At the DFT (PBEsol) level, a (10-10) slab of LiHg3 intermetallic in P6_3/mmc, hexagonal shows a work function φ of 3.9 eV. At the r2SCAN+U level, a (20-1) slab of Sr2Ti6O13 (strontium titanium oxide) in C2/m, monoclinic shows an adsorption energy of atomic hydrogen on a surface anion of 0.17 eV. According to the study of doping limits (r2SCAN+rVV10, against HSE06's band edges), Bi4MgTe7 (bismuth magnesium telluride) in P-3m1, trigonal has an n-type dopability limit below the conduction-band minimum (CBM) of 0.302 eV and a p-type dopability limit above the valence band edge of 0.31 eV. At the HSE06 hybrid DFT level, Sr17Cu18AuP18 (strontium copper gold phosphide) in C2, monoclinic shows a net magnetization of 0.0 μ_B/atom. At the r2SCAN meta-GGA level, YCu2P2 (yttrium copper phosphide) in P-3m1, trigonal shows a B_0 of 111 GPa. At the HSE06 hybrid DFT level, Al8Sb7P in F-43m shows an energy cost of the most favourable interchange of two atoms of different species of 2.54 eV. According to DFT (PBEsol), Ti2Sn in I4/mcm has a net magnetization of 0.0 μ_B/atom. At the HSE06, as a correction to r2SCAN+U+rVV10 level, a (100) slab of murdochite-type Ni6MnO8 shows a HSE06 ionization potential of 6.40 eV and a depth of the HSE06 conduction band edge below the vacuum level at the most stable surface of 3.01 eV.